Computed values

Mo2S2SeTe, Fe substituting for Mo (next to 3 S, 2 Se and 1 Te) in a sheet, 8.33% Fe by DFT (PBEsol) (remark: doubtful) → E_vac − E_VBM 4.19 eV
Cd2SeTe [P3m1], (11-20) surface, 8.9 Å film by DFT (PBEsol) → E_vac − E_VBM 5.59 eV
Sb2Se2Te [R3m], sheet, 1 layer by PBE+D3(BJ) (remark: doubtful) → E_vac − E_VBM 4.91 eV
ordered Cd₀.₅Zn₀.₅S₀.₅Se₀.₅ [P3m1, #156], (112̄0) surface plane, film 6.1 angstroms in thickness by r2SCAN meta-GGA → E_vac − E_VBM 6.18 eV
GaInAsBi [P3m1, #156], (112̄0) surface plane, film 6.5 angstroms in thickness by HSE03 → E_vac − E_VBM 4.92 eV
Li₄NH (lithium nitride hydride) [I4₁/a, #88], (001) surface plane, film 7.4 angstroms in thickness by rSCAN → E_vac − E_VBM 2.54 eV
InCdScO₄ [R3m, #160], (112̄0) surface plane, film 8.5 angstroms in thickness by DFT-LDA → E_vac − E_VBM 5.76 eV
ZnSiAsSb, thin (112̄0)-oriented layer, ≈8-Å-thick layer with the outermost As substituted by P, indices in the ordered crystal's lattice basis by HSE06+D3(BJ) → E_vac − E_VBM 5.37 eV
CuInO2 [P3m1], (11-20) surface, 3.5 Å film by DFT (PBEsol) → E_vac − E_VBM 4.99 eV
GeCrTe₃ [R3̄, #148], atomically thin sheet, 2 monolayers by r2SCAN+rVV10 → E_vac − E_VBM 5.20 eV
In3GaAlAs5 [R3m], (11-20) surface, 8.4 Å film by DFT (PBEsol) → E_vac − E_VBM 5.04 eV
Ga₂CS [R3m, #160], (112̄0) surface plane, film 3.5 angstroms in thickness by DFT (PBE) → E_vac − E_VBM 5.44 eV
In2SeS [R3m], sheet, 4 layers by RPBE+D3 (remark: doubtful) → E_vac − E_VBM 5.86 eV
MgHgSe2 [R3m], (11-20) surface, 6.4 Å film by r2SCAN meta-GGA → E_vac − E_VBM 5.86 eV
PtSn₃S₂Se₆, atomically thin sheet by TPSS (remark: doubtful) → E_vac − E_VBM 6.00 eV
ZnZrO₃ (zinc zirconate) [R3c, #161], (112̄0) surface plane, film 10.6 angstroms in thickness by DFT (PBEsol) → E_vac − E_VBM 6.77 eV